K7O2BrCl2 in I4/mmm; r²SCAN+rVV10; energy above hull 21 meV/atom; cohesive energy 3.04 eV/atom; density 2.25 g/cm³
Li$_{3}$Cr$_{2}$C$_{2}$O$_{14}$P$_{2}$ in P1, No. 1; r²SCAN+U; energy above hull 60 meV/atom; density 2.84 g/cm³